crystal  space group  functional  modulus of rigidity [GPa]  E-modulus [GPa]
Ca4Fe9O17  P1, triclinic  r2SCAN+U  58  153